Computed values

* rhombohedral MgZrB₂O₆ (space group #148): DFT-r2SCAN field gradient Vzz (O) -5.73 ×10²¹ V/m², field gradient's asymmetry (O) 0.91, quadrupole coupling size (O) 3.55 MHz, highest NQR line (O) 0.952 MHz
* monoclinic CoSc₃Si₃ (space group #12): DFT-r2SCAN nearest neighbours (Co–Si) 2.26 Å, nearest neighbours (Si–Si) 2.44 Å, nearest neighbours (Sc–Si) 2.71 Å
* orthorhombic Au₆ZrSc₅ (space group #71): DFT-r2SCAN electrons per atom (filled shells, Sc 3d) 1.9, band centre from the Fermi level (filled shells, Sc 3d) -2.39 eV, electrons per atom (filled shells, Zr 4d) 3.2, band centre from the Fermi level (filled shells, Zr 4d) -1.85 eV, electrons per atom (filled shells, Au 5d) 9.6, band centre from the Fermi level (filled shells, Au 5d) -5.17 eV
* Cu2SnTe2 (space group C2/c): r²SCAN+rVV10 hole density of states mass 0.33 m_e, effective density of valence states at 300 K 4.8e+18 per cm³, distance to the next valence band 0.36 eV